Computed values

rev-vdW-DF2 gives CCHCHCHC(C)CHC* on Ru(0001) a shortest C–Ru bond length between adsorbate and surface of 1.96 angstrom and a longest C-C bond length in the adsorbate of 1.49 angstrom.